DFT results

| Compound | Symmetry | Functional | Result |
|---|---|---|---|
| BaPa2O6 | P63/mcm | r2SCAN | calculated bandgap 3.54 eV |
| HfNiBe | P4/nmm | r2SCAN | density 10.19 g/cc; energy above the convex hull of competing phases 70 meV atom⁻¹; energy of cohesion 5.30 eV atom⁻¹; N(EF) 0.52 per eV per atom |
| Ra(N3)2 | C2/c | HSE06 | calculated bandgap 4.52 eV |
| Cd2Re6O3N9 | R3 | r2SCAN | ΔEf -0.31 eV atom⁻¹ |
| K2ZrSe3 | Cmc21 | PBE | density 3.34 g/cc; energy of cohesion 4.00 eV atom⁻¹ |
| CsAgO | Cmcm | r²SCAN+rVV10 | ΔEf -0.79 eV atom⁻¹ |
| Na2CdGeO4 | Pc | r2SCAN | calculated bandgap 2.75 eV |
| Li5Fe3Si2O10 | C2 | r²SCAN+U | ΔEf -2.27 eV atom⁻¹ |